{"formula": "pristine (101̄0) facet of β-phase Si₃N₄", "case": "Cl atom (in AlCl; bonded to Al) of reacted AlCl3 (split into AlCl (on N) and 2 × Cl (on Si)), surface coverage 0.76 nm⁻²", "xc": "HSE06 ΔSCF on r2SCAN+rVV10 geometries", "remark": "its lab check passed, but had no case like this; other products may be lower", "Cl 2p3/2 core-level binding energy (CLBE, from the surface's pre-adsorption vacuum level, aligned to one measured peak) [eV]": 205.10}
{"formula": "W(110) with half a monolayer of O adsorbed at three-fold hollows in a (2×1) pattern", "case": "Cl atom (bonded to 3 W of the surface) of reacted HfCl4 (split into Cl3Hf (on O and W) and Cl (on W)), surface coverage 0.88 nm⁻²", "xc": "PBEsol ΔSCF on r2SCAN+rVV10 geometries", "remark": "its lab check passed, but had no case like this; other products may be lower", "binding energy of the Cl 2p3/2 photoemission line (zero at the Fermi level, calibrated using one measured line) [eV]": 199.35}
{"formula": "Ir(111) surface with a 1/4 ML (2×2) oxygen overlayer in fcc hollow sites", "case": "Cl atom (bonded to Nb; Cl-Nb 2.34 Å) of intact adsorbed NbCl5, surface coverage 0.98 nm⁻²", "xc": "r2SCAN ΔSCF on r2SCAN+rVV10 geometries", "remark": "its lab check passed, but had no case like this; partly dissociated, with a bond stretched by over 18%; at best metastable, as a reacted form is lower; a bond of the surface opens", "binding energy of the Cl 2p3/2 photoemission line (zero at the Fermi level, calibrated using one measured line) [eV]": 197.27}
{"formula": "bare monoclinic ZrO2(-111)", "case": "Cl atom (in Cl5W; bonded to W, and to Zr of the surface; one of 2 alike) of reacted WCl6 (split into Cl5W (on O and Zr) and Cl (on Zr)), coverage 0.75 per nm²", "xc": "PBEsol ΔSCF on r2SCAN+rVV10 geometries", "remark": "its lab check passed, but had no case like this; other products may be lower; less sure, as electrons probably drifted into a level that the hole pulls down", "Cl 2p3/2 core-level binding energy (CLBE, from the surface's pre-adsorption vacuum level, aligned to one measured peak) [eV]": 204.40}
{"formula": "bare Si(100) slab with p(2×2) dimer buckling", "case": "Cl atom (bonded to Si of the surface) of the adsorbed product of the step SiCl3* → SiCl2* + Cl* (earlier: Si2Cl6 dissociates at its bond to SiCl3; SiCl3 = trichlorosilyl), surface coverage 0.85 nm⁻²", "xc": "PBEsol ΔSCF on r2SCAN+rVV10 geometries", "remark": "its lab check passed, but had no case like this; the product may have lower forms", "Cl 2p3/2 core-level binding energy (CLBE, from the surface's pre-adsorption vacuum level, aligned to one measured peak) [eV]": 203.91}
{"formula": "α-cristobalite-type SiO₂(101) with a surface OCH₃ concentration of 4.9 × 10¹⁸ m⁻²", "case": "Cl atom (bonded to C of the surface) of reacted AlCl3 (split into AlCl2 (on O) and CH3Cl (with CH3 from the slab, with no bond to the surface)), surface coverage 0.61 nm⁻²", "xc": "PBEsol ΔSCF on r2SCAN+rVV10 geometries", "remark": "its lab check passed, but had no case like this; other products may be lower", "Cl 2p3/2 core-level binding energy (CLBE, from the surface's pre-adsorption vacuum level, aligned to one measured peak) [eV]": 204.37}
{"formula": "bare monoclinic HfO2(001)", "case": "Cl atom (bonded to Cl, and to Hf of the surface) of intact adsorbed Cl2, coverage 0.95 per nm²", "xc": "r2SCAN ΔSCF on r2SCAN+rVV10 geometries", "remark": "its lab check passed, but had no case like this; the surface is metastable, as it has a lower form; partly dissociated, with a bond stretched by over 18%; at best metastable, as a reacted form is lower; a bond of the surface opens", "Cl 2p3/2 core-level binding energy (CLBE, from the surface's pre-adsorption vacuum level, aligned to one measured peak) [eV]": 204.24}
{"formula": "bare (111)-oriented palladium surface", "case": "Cl atom (in Cl3Si; bonded to Si; one of 2 alike) of reacted SiCl4 (split into Cl3Si (on Pd) and Cl (on Pd)), surface coverage 0.95 nm⁻²", "xc": "PBEsol ΔSCF on r2SCAN+rVV10 geometries", "remark": "its lab check passed, but had no case like this; other products may be lower", "binding energy of the Cl 2p3/2 photoemission line (zero at the Fermi level, calibrated using one measured line) [eV]": 198.28}
{"formula": "(2×1)-reconstructed Ge(100) surface with one Ge–OH and one Ge–H per dimer, all Ge–OH on the same side of the row", "case": "Cl atom (bonded to Ge of the surface; accepting an H bond from O) of reacted HCl (split into Cl (on Ge) and H2O (with OH from the slab, with no bond to the surface)), surface coverage 0.78 nm⁻²", "xc": "PBEsol ΔSCF on r2SCAN+rVV10 geometries", "remark": "other products may be lower", "Cl 2p3/2 core-level binding energy (CLBE, from the surface's pre-adsorption vacuum level, aligned to one measured peak) [eV]": 203.52}
{"formula": "bare (0001)-oriented ruthenium surface", "case": "Cl atom (bonded to Al, and to Ru of the surface; one of 2 alike) of intact adsorbed AlMeCl2, surface coverage 0.99 nm⁻²", "xc": "r2SCAN ΔSCF on r2SCAN+rVV10 geometries", "remark": "its lab check passed, but had no case like this; at best metastable, as a reacted form is lower", "binding energy of the Cl 2p3/2 photoemission line (zero at the Fermi level, calibrated using one measured line) [eV]": 198.65}
{"formula": "ZnO(101̄0) (wurtzite), hydroxylated, with 3.0 terminal OH/nm², 3.0 bridging OH/nm² and 3.0 H₂O/nm²", "case": "Cl atom (in Cl3Zr; bonded to Zr; accepting an H bond from O; one of 3 alike) of the adsorbed product of the step O-H* + ZrCl4 → O-ZrCl3* + HCl, surface coverage 0.75 nm⁻²", "xc": "r2SCAN ΔSCF on r2SCAN+rVV10 geometries", "remark": "its lab check passed, but had no case like this; the product may have lower forms", "Cl 2p3/2 core-level binding energy (CLBE, from the surface's pre-adsorption vacuum level, aligned to one measured peak) [eV]": 203.01}
{"formula": "Si₀.₅Ge₀.₅(100) passivated with OH on the Si end and H on the Ge end of every dimer, switching sides from one dimer to the next in the row", "case": "Cl atom (bonded to Al; one of 3 alike) of intact adsorbed AlCl3, surface coverage 0.82 nm⁻²", "xc": "HSE06 ΔSCF on r2SCAN+rVV10 geometries", "remark": "its lab check passed, but had no case like this; one random arrangement of the alloy", "Cl 2p3/2 core-level binding energy (CLBE, from the surface's pre-adsorption vacuum level, aligned to one measured peak) [eV]": 203.82}
{"formula": "bare TiO₂ anatase (101) surface", "case": "Cl atom (bonded to Si, and to Ti of the surface) of intact adsorbed Si2Cl6, surface coverage 0.86 nm⁻²", "xc": "r2SCAN ΔSCF on r2SCAN+rVV10 geometries", "remark": "its lab check passed, but had no case like this; at best metastable, as a reacted form is lower", "Cl 2p3/2 core-level binding energy (CLBE, from the surface's pre-adsorption vacuum level, aligned to one measured peak) [eV]": 205.97}
{"formula": "hydroxylated α-Al2O3(0001), with 15.3 bridging OH per nm²", "case": "Cl atom (bonded to Sn; accepting 2 H bonds from O; one of 2 alike) of intact adsorbed SnCl2, coverage 0.73 per nm²", "xc": "HSE06 ΔSCF on r2SCAN+rVV10 geometries", "remark": "its lab check passed, but had no case like this", "Cl 2p3/2 core-level binding energy (CLBE, from the surface's pre-adsorption vacuum level, aligned to one measured peak) [eV]": 202.13}
{"formula": "pristine (010) facet of β-phase Ga₂O₃", "case": "Cl atom (in Cl4Ta; bonded to Ta, and to Ga of the surface; Cl-Ta 2.40 Å, Cl-surface Ga 2.36 Å; one of 2 alike) of reacted TaCl5 (split into Cl4Ta (on Ga and O) and Cl (on Ga)), surface coverage 0.73 nm⁻²", "xc": "r2SCAN ΔSCF on r2SCAN+rVV10 geometries", "remark": "its lab check passed, but had no case like this; the surface is metastable, as it has a lower form; other products may be lower", "Cl 2p3/2 core-level binding energy (CLBE, from the surface's pre-adsorption vacuum level, aligned to one measured peak) [eV]": 205.51}
{"formula": "bare Rh(111)", "case": "Cl atom (bonded to 3 Rh of the surface) of the adsorbed product of the step TaCl5 → TaCl4* + Cl*, coverage 1.01 per nm²", "xc": "PBEsol ΔSCF on r2SCAN+rVV10 geometries", "remark": "its lab check passed, but had no case like this; the product may have lower forms", "binding energy of the Cl 2p3/2 photoemission line (zero at the Fermi level, calibrated using one measured line) [eV]": 198.66}
{"formula": "pristine AlN(101̄0)", "case": "Cl atom (in Cl3Ti; bonded to Ti, and to Al of the surface; Cl-Ti 2.49 Å, Cl-surface Al 2.27 Å) of the adsorbed product of the step TiCl4 → TiCl3* + Cl*, surface coverage 1.08 nm⁻²", "xc": "HSE06 ΔSCF on r2SCAN+rVV10 geometries", "remark": "its lab check passed, but had no case like this; the product may have lower forms", "Cl 2p3/2 core-level binding energy (CLBE, from the surface's pre-adsorption vacuum level, aligned to one measured peak) [eV]": 204.91}
{"formula": "a-Al₂O₃-coated a-InGaZnO₄", "case": "added Cl atom (bonded to 2 Al at 2.36 to 2.42 Å with an angle of 109°; 0.3 Å into the amorphous Al2O3 from the interface) at an O vacancy with added 2 Cl (charge 0; 0.4 Å into the amorphous InGaZnO4 from the interface) in a stack", "xc": "HSE06 ΔSCF", "remark": "atoms' shifts narrowly missed their lab check; one small model of the interface; includes a wider rearrangement of the stack", "core-level Cl 2p3/2 binding energy (on a scale that puts the mean O 1s line of the amorphous Al2O3 at 531 eV, calibrated to one measured line of each element) [eV]": 198.92}
{"formula": "amorphous Si2N2O with 1.7 NH2, 3.4 OH and 3.4 NH per nm²", "case": "Cl atom (bonded to Al; accepting an H bond from N; one of 3 alike) of intact adsorbed AlCl3, coverage 0.85 per nm²", "xc": "HSE06 ΔSCF on r2SCAN+rVV10 geometries", "remark": "its lab check passed, but had no case like this; one small patch, and a learned potential made the glass; the surface is metastable, as it has a lower form; a bond of the surface opens", "Cl 2p3/2 core-level binding energy (CLBE, from the surface's pre-adsorption vacuum level, aligned to one measured peak) [eV]": 203.23}
{"formula": "bare Co(0001)", "case": "Cl atom (bonded to Ti, and to Co of the surface; one of 2 alike) of intact adsorbed TiCl4, coverage 1.19 per nm²", "xc": "PBEsol ΔSCF on r2SCAN+rVV10 geometries", "remark": "its lab check passed, but had no case like this", "binding energy of the Cl 2p3/2 photoemission line (zero at the Fermi level, calibrated using one measured line) [eV]": 198.42}
{"formula": "bare (111)-oriented copper surface", "case": "Cl atom (in Cl3W; bonded to W; one of 3 alike) of the adsorbed product of the step WCl4* → WCl3* + Cl* (earlier: WCl5 dissociates at its bond to Cl), surface coverage 1.14 nm⁻²", "xc": "PBEsol ΔSCF on r2SCAN+rVV10 geometries", "remark": "its lab check passed, but had no case like this; the product may have lower forms", "binding energy of the Cl 2p3/2 photoemission line (zero at the Fermi level, calibrated using one measured line) [eV]": 198.80}
{"formula": "bare (110)-oriented tantalum surface", "case": "Cl atom (bonded to Si, and to 3 Ta of the surface) of intact adsorbed SiMe3Cl, surface coverage 0.81 nm⁻²", "xc": "RPBE ΔSCF on r2SCAN+rVV10 geometries", "remark": "its lab check passed, but had no case like this; at best metastable, as a reacted form is lower", "binding energy of the Cl 2p3/2 photoemission line (zero at the Fermi level, calibrated using one measured line) [eV]": 200.89}
{"formula": "bare (111)-oriented aluminum surface", "case": "Cl atom (bonded to Al of the surface) of the adsorbed product of the step AlCl3 → AlCl2* + Cl*, surface coverage 0.91 nm⁻²", "xc": "RPBE ΔSCF on r2SCAN+rVV10 geometries", "remark": "its lab check passed, but had no case like this; the product may have lower forms", "binding energy of the Cl 2p3/2 photoemission line (zero at the Fermi level, calibrated using one measured line) [eV]": 198.09}
{"formula": "bare bixbyite In2O3(111)", "case": "Cl atom (bonded to Mo) of intact adsorbed MoO2Cl2, coverage 0.56 per nm²", "xc": "PBEsol ΔSCF on r2SCAN+rVV10 geometries", "remark": "its lab check passed, but had no case like this; at best metastable, as a reacted form is lower; less sure, as electrons probably drifted into a level that the hole pulls down", "Cl 2p3/2 core-level binding energy (CLBE, from the surface's pre-adsorption vacuum level, aligned to one measured peak) [eV]": 204.25}